DFT results

PBEsol run on Cs2I4InTl in P2/m (remark: without LO-TO splitting) finished: highest-frequency Γ mode without LO–TO splitting = 70 cm-1